monoclinic BaSn₂Bi (#8) by r²SCAN -> shear modulus 13 GPa, Young's modulus 33 GPa
Mn2FeO5 (Cmcm) by r2SCAN+rVV10 -> largest atomic moment 3.71 μB, magnetisation 0.27 T, size of the spin polarisation at Fermi level 100 %, lead of parallel spins over the best other order -87 meV per magnetic atom
zinc gallate spinel by r²SCAN -> volume 10 Å³/atom
monoclinic Fe₇Ga₃ (#12) by r2SCAN+DMFT at 600 K with a fixed double counting -> resistivity's change with a tenth of the assumed scattering rate 4 %, paramagnet's power factor at 600 K by DMFT 0.1 μW/(cm K²), paramagnet's electronic thermal conductivity at 600 K by DMFT 11.0 W/(m K)
monoclinic BaRh₂Si₉ (#15) by Boltzmann equation in r2SCAN -> share of the lattice thermal conductivity that is tunnelling between modes at 300 K by the Boltzmann equation in r2SCAN 3.42 %, ratio of the lattice thermal conductivity in r2SCAN at 300 K in the best direction to that in the worst 1.91, lattice thermal conductivity in r2SCAN at 300 K in the worst direction 3.78 W/(m K), mean width of the phonons, as a share of their frequency, in r2SCAN at 300 K 0.8 %, mean lattice thermal conductivity at 300 K by the Boltzmann equation in r2SCAN 5.76 W/(m K)
hexagonal ScRh₆P₄ (#174) by r2SCAN, for the best-conducting or the mean polarisation (remark: above a zero of ε1 at 0.91 eV that is too damped to count) -> energy of the lowest plasmon for the best-conducting or the mean polarisation 21.69 eV
Ag2ZnSiTe4 (I-4) by r2SCAN+rVV10 -> lattice thermal conductivity along a at 300 K by the Boltzmann equation in r2SCAN 1.15 W/(m K), lattice thermal conductivity along b at 300 K by the Boltzmann equation in r2SCAN 1.15 W/(m K), lattice thermal conductivity along c at 300 K by the Boltzmann equation in r2SCAN 1.00 W/(m K), free path beyond which half of the heat is carried at 300 K by the Boltzmann equation in r2SCAN 38.8 nm, mean lattice thermal conductivity with one isotope of each element at 300 K by the Boltzmann equation in r2SCAN 1.11 W/(m K), share of the heat-carrying phonons' scattering that is by four-phonon collisions at 300 K by the Boltzmann equation in r2SCAN 27.0 %
trigonal Mg₂CdO₃ (#164) by first-order quasi-harmonic phonons in HSE06 (with r2SCAN's k-mesh correction) -> volume at 300 K with vibrations by HSE06 10.70 Å³ per atom, share of the positive part of the expansion at 300 K that modes with a negative Grüneisen parameter cancel, by HSE06 0.00 %
monoclinic Na₅GaGe₂(001) surface (#11) by r²SCAN -> ionization energy 2.7 eV
monoclinic Hf₂Zr₂C₃ (#12) by r²SCAN -> shear modulus 135 GPa, Young's modulus 325 GPa
SbSiTe3 (R-3) by r2SCAN+rVV10 -> density 5.46 g/cm³, energy above competing phases -25 meV/atom, cohesive energy 3.16 eV/atom
Ruddlesden–Popper Sr3Ti2O7 (I4/mmm) by G0W0@r2SCAN (remark: or more) -> electron mass by G0W0, in the heaviest direction 50 mₑ